DFT results

DFT-PBEsol predicts that Mn4CP (space group I422, no. 97) has a volume of 9.4 Å³/atom.
DFT-r2SCAN gives BeZn5S4Te2 (space group Cm) a density of 4.641 g/cm³, a mean distance to the nearest neighbour of 2.328 Å, a lattice constant a of 14.51 Å, a lattice constant b of 3.925 Å, a lattice constant c of 9.403 Å and a β of the conventional cell of 106.0 °.
PET-OMat-S (machine-learned potential) predicts that VP4 (space group C2/c, no. 15) ((100) in-plane biaxial strain of -1.6%) has a lowest optical phonon at the zone centre (negative if imaginary) of 152.9 cm⁻¹.
PBE0+SOC gives BeCd2ZnTe4 (space group R3m, no. 160) ((0001) in-plane biaxial strain of +3%) (remark: without LO-TO splitting) a highest zone-center phonon of 471 cm-1.
SG4 gives RbLi2YCl6 (space group R-3) (at 2 GPa) a volume of 26.0 Å³/atom.
DFT-PBEsol predicts that GaAl2BSb4 (space group Pm, no. 6) has a volume of 25.8 Å³/atom.
GLLB-SC predicts that tetragonal rutile SnO2 (under 10 GPa) has a hole mass (harmonic mean over directions) of 2.807 m_e.
TM gives NbRuNiCu (space group Pmmm, no. 47) a volume of 13.1 Å³/atom.
PET-OMat-S (machine-learned potential) gives defect chalcopyrite CdAl2Te4 (space group I-4, no. 82) a mean lattice thermal conductivity at 300 K of 3.206 W/(m K), a lattice thermal conductivity across the c axis at 300 K of 3.082 W/(m K), a lattice thermal conductivity along the c axis at 300 K of 3.455 W/(m K) and a mean lattice thermal conductivity at 300 K with a single isotope of each element of 3.258 W/(m K).
DFT-HSE06 gives MgMoTeO6 (space group P312) a calculated smallest direct gap of 1.973 eV and a hole mass (harmonic mean over directions) of 1.317 m_e.
MACE-MPA-0+D3(BJ) (machine-learned potential) gives LiInSi2O6 (space group C222) a formation energy of -2.54 eV/atom.
r2SCAN+rVV10 gives MgZrCo (space group Cmcm) (at 9 GPa) a density of states within about 0.2 eV of the Fermi level of 0.642 states/eV per atom.
DFT-PBEsol predicts that InAlN2 (space group Pmm2) (remark: without LO-TO splitting) has a highest zone-center phonon of 731 cm-1.
DFT-PBEsol gives Ta5MoCN5 (space group P3m1, no. 156) an elastic constant C33 of 828.8 GPa, an elastic constant C44 of 209.7 GPa, a Poisson's ratio (Hill average) of 0.230, a longitudinal speed of sound in a polycrystal of 6.851 km/s, a transverse speed of sound in a polycrystal of 4.057 km/s and an elastic Debye temperature of 608.9 K.
DFT-PBEsol predicts that BaSc2ZnSe5 (space group I4/mcm, no. 140) has a lowest optical phonon at the zone centre (negative if imaginary) of 47.96 cm⁻¹.
r2SCAN+rVV10 gives Ag2Pd3Zn (space group P4/mmm, no. 123) a density of states within about 0.2 eV of the Fermi level of 0.276 states/eV per atom.